adsorbate-free Co(0001) surface, ordered monolayer of the sulfonic acid C6H6O3S (R-SO3H → RSO3* + ½ H2, R = phenyl), 3.81 × 10¹⁴ molecules/cm², 2 per cell | rev-vdW-DF2 (remark: this kind of calculation missed its lab check) | z_max(molecules) − z_max(uncoated surface), excluding H atoms: 7.1 angstrom
unmodified TiN (100) surface, ordered monolayer of the carboxylic acid C12H25NO2 (R-COOH → RCOO* + ½ H2, R = 11-aminoundecyl), 3.2 × 10¹⁴ molecules/cm², 2 per cell | rev-vdW-DF2 (remark: this kind of calculation missed its lab check) | z_max(molecules) − z_max(uncoated surface), excluding H atoms: 11.2 angstrom
bare Cu(110), ordered monolayer of the amine C10H6F17N (R-NH2 → RNH2*, R = 1H,1H,2H,2H-perfluorodecyl), 2.79 molecules per nm², 1 per cell | rev-vdW-DF2 (remark: this kind of calculation missed its lab check) | z_max(molecules) − z_max(uncoated surface), excluding H atoms: 11.5 angstrom
adsorbate-free Ta(110) surface, ordered monolayer of the alkyne C20H38 (R-C≡CH → RCC* + ½ H2, R = octadecyl), 4.35 × 10¹⁴ molecules/cm², 1 per cell | rev-vdW-DF2 (remark: this kind of calculation missed its lab check) | z_max(molecules) − z_max(uncoated surface), excluding H atoms: 20.0 angstrom
adsorbate-free W(110) surface, ordered monolayer of the carboxylic acid C7HF5O2 (R-COOH → RCOO* + ½ H2, R = pentafluorophenyl), 3.54 × 10¹⁴ molecules/cm², 2 per cell | rev-vdW-DF2 (remark: this kind of calculation missed its lab check; a carboxylate has bent over, and binds through its carbon too) | z_max(molecules) − z_max(uncoated surface), excluding H atoms: 7.7 angstrom
adsorbate-free Au(111) surface, ordered monolayer of the carboxylic acid C13H10O2 (R-COOH → RCOO* + ½ H2, R = biphenyl-4-yl), 3.92 × 10¹⁴ molecules/cm², 2 per cell | rev-vdW-DF2 (remark: this kind of calculation missed its lab check; without the herringbone reconstruction) | z_max(molecules) − z_max(uncoated surface), excluding H atoms: 10.9 angstrom
bare Ni(111), ordered monolayer of the alcohol C10H5F17O (R-OH → RO* + ½ H2, R = 1H,1H,2H,2H-perfluorodecyl), 2.75 molecules per nm², 1 per cell | rev-vdW-DF2 (remark: this kind of calculation missed its lab check) | z_max(molecules) − z_max(uncoated surface), excluding H atoms: 11.7 angstrom
bare Pt(111), ordered monolayer of the alkyne C10H18 (R-C≡CH → RCC* + ½ H2, R = octyl), 3.75 molecules per nm², 1 per cell | rev-vdW-DF2 (remark: this kind of calculation missed its lab check) | z_max(molecules) − z_max(uncoated surface), excluding H atoms: 8.8 angstrom
clean rutile GeO2(110), ordered monolayer of the amine C8H19N (R-NH2 → RNH2*, R = octyl), 4.2 × 10¹⁴ molecules/cm², 3 per cell | rev-vdW-DF2 (remark: this kind of calculation missed its lab check; sensitive to the slab's thickness; not every molecule is bonded to the surface) | z_max(molecules) − z_max(uncoated surface), excluding H atoms: 9.4 angstrom
bare AlN(10-10), ordered monolayer of the sulfonic acid C6H6O3S (R-SO3H → RSO3* + H*, R = phenyl, H* on a surface anion), 2.59 molecules per nm², 2 per cell | rev-vdW-DF2 (remark: this kind of calculation missed its lab check) | z_max(molecules) − z_max(uncoated surface), excluding H atoms: 5.2 angstrom
bare GaN(10-10), ordered monolayer of the sulfonic acid C4H10O3S (R-SO3H → RSO3* + H*, R = butyl, H* on a surface anion), 2.43 molecules per nm², 2 per cell | rev-vdW-DF2 (remark: this kind of calculation missed its lab check) | z_max(molecules) − z_max(uncoated surface), excluding H atoms: 5.1 angstrom
adsorbate-free Rh(111) surface, ordered monolayer of the phosphonic acid C2H7O3P (R-PO(OH)2 → RPO3H* + ½ H2, R = ethyl), 4.6 × 10¹⁴ molecules/cm², 2 per cell | rev-vdW-DF2 (remark: this kind of calculation missed its lab check) | z_max(molecules) − z_max(uncoated surface), excluding H atoms: 4.9 angstrom
clean rutile SnO2(110), ordered monolayer of the phosphonic acid C7H9O3P (R-PO(OH)2 → RPO3H* + H*, R = benzyl, H* on a surface anion), 3.11 × 10¹⁴ molecules/cm², 2 per cell | rev-vdW-DF2 (remark: this kind of calculation missed its lab check; sensitive to the slab's thickness; a proton has passed between the heads, so the equation gives their average form) | z_max(molecules) − z_max(uncoated surface), excluding H atoms: 5.8 angstrom
bare RuAl(110), ordered monolayer of the thiol C6H5F9S (R-SH → RS* + ½ H2, R = 1H,1H,2H,2H-perfluorohexyl), 3.19 molecules per nm², 2 per cell | rev-vdW-DF2 (remark: this kind of calculation missed its lab check; r2SCAN+rVV10's magnetism here may be an artefact) | z_max(molecules) − z_max(uncoated surface), excluding H atoms: 8.5 angstrom
bare β-Ga2O3(010), ordered monolayer of the alcohol C12H26O (R-OH → RO* + H*, R = dodecyl, H* on a surface anion), 4.37 molecules per nm², 3 per cell | rev-vdW-DF2 (remark: this kind of calculation missed its lab check) | z_max(molecules) − z_max(uncoated surface), excluding H atoms: 13.0 angstrom
bare MgO(100), ordered monolayer of the thiol C6H6S (R-SH → RS* + H*, R = phenyl, H* on a surface anion), 3.25 molecules per nm², 2 per cell | rev-vdW-DF2 (remark: this kind of calculation missed its lab check; protons moved, so the layer isn't quite the equation's product) | z_max(molecules) − z_max(uncoated surface), excluding H atoms: 5.2 angstrom
adsorbate-free Re(0001) surface, ordered monolayer of the thiol C8H18S (R-SH → RS* + ½ H2, R = octyl), 3.81 × 10¹⁴ molecules/cm², 1 per cell | rev-vdW-DF2 (remark: this kind of calculation missed its lab check) | z_max(molecules) − z_max(uncoated surface), excluding H atoms: 8.9 angstrom
adsorbate-free Nb(110) surface, ordered monolayer of the thiol C8H18S (R-SH → RS* + ½ H2, R = octyl), 4.34 × 10¹⁴ molecules/cm², 1 per cell | rev-vdW-DF2 (remark: this kind of calculation missed its lab check) | z_max(molecules) − z_max(uncoated surface), excluding H atoms: 10.2 angstrom
unmodified NiAl (110) surface, ordered monolayer of the alkyne C10H18 (R-C≡CH → RCC* + ½ H2, R = octyl), 3.46 × 10¹⁴ molecules/cm², 2 per cell | rev-vdW-DF2 (remark: this kind of calculation missed its lab check) | z_max(molecules) − z_max(uncoated surface), excluding H atoms: 8.0 angstrom